HSE06 predicts that a F dopant on an O site (site 1 of 3) in keatite (silicon dioxide) (site fraction 1/24) (remark: doubtful: the result may have an error that comes from the set-up or the analysis) has an average bond length at the dopant site (2 nearest neighbors) of 2.051 Å.
r²SCAN predicts that Cr substituting for V in Zr2VAuN (space group P4/mmm) (12.5% Cr) (remark: doubtful: the cells may be in different spin or electronic states, so their differences needn't come from the stated change) has an average bond length at the dopant site (2 nearest neighbors) of 1.992 Å.